DFT results

orthorhombic NiTaSi (space group Pnma, orthorhombic) / r2SCAN / modulus of rigidity (G) 108 GPa / elastic modulus (E) 282 GPa
Sc3Au4Zn2 (space group I4/mmm) / r2SCAN / theoretical electronic band gap 0.00 eV
triclinic MoZr2O6 (space group P-1, triclinic) / HSE06 / total magnetic moment per atom 0.00 μ_B/atom
CdP2 (space group Pna21) / r2SCAN / total magnetic moment per atom 0.00 μ_B/atom
trigonal Zn2SrP2 (space group P-3m1, trigonal) / r2SCAN / optical dielectric constant calculated with r2SCAN 9.51
monoclinic AgGaSe2O8 (space group C2/m, monoclinic) / r2SCAN+rVV10 / bulk modulus 60 GPa
tetragonal VTaO4 (space group I4_1md, tetragonal) / r2SCAN+U / ΔE_f -2.96 eV/atom
hexagonal TaScN2 (space group P6_3/mmc, hexagonal), (10-11) surface / r2SCAN / E_surf 2.72 J/m²
hexagonal Ir3Zr7 (space group P6_3mc, hexagonal), (10-11) surface / r2SCAN / E_surf 1.88 J/m²
orthorhombic RbTe4 (space group Pbcm, orthorhombic) / diffusion Monte Carlo on cohesion (with LDA's fixed nodes, against r2SCAN+rVV10) / ΔE_coh (DMC − DFT) -0.17 eV/atom
Fe2Ni (space group P-3m1) / r2SCAN / density ρ 8.18 g/cc / energy relative to the most stable decomposition products 103 meV per atom / atomisation energy per atom 4.64 eV/atom / DOS(E_F) 0.96 per eV per atom
antifluorite K2O / r2SCAN / modulus of rigidity (G) 15 GPa / elastic modulus (E) 39 GPa